DFT-r2SCAN predicts that a Zn atom (bonded to 5 O; 2.85 Å from the defect) at an O vacancy holding one H (charge -1; as H on metal; the missing O was bonded to 4 In; nearest metals In at 1.9 Å, In at 2.2 Å, In at 2.3 Å, In at 2.7 Å and Zn at 2.9 Å) in amorphous In-Zn oxide (In:Zn = 1:2) (remark: not checked against measurements; a learned potential made the glass; it may ionize in a larger cell; metals trap two of the electrons, and in HSE06 such forms are almost never as stable as charge +1; without the cell's charged background, about 0.2 eV higher per unit of positive charge; with the core hole its sign may differ) has an initial-state Zn 1s binding-energy shift (relative to its element's mean in the defect-free film) of -0.12 eV and an initial-state Zn 1s binding-energy shift (relative to the same atom without the defect) of 0.01 eV.